Simulation summary

## tetragonal Ba2ZrSnO6 (P4/mmm)
DFT (PBE) results
mean atomic volume: 14.9 Å3/atom